MgTi2Ga2 [P4/mbm, no. 127] was studied in PET-MAD-S 1.6 (machine-learned potential), where its lowest Γ-point phonon frequency excluding acoustic modes (imaginary reported as negative) equals 133.7 cm⁻¹.
A slab model of the (100) surface of Ta8Pd (ca. 10 Å thick, outermost tantalum exchanged for vanadium) was studied in DFT (r2SCAN) (remark: doubtful), where its work function φ equals 3.5 eV.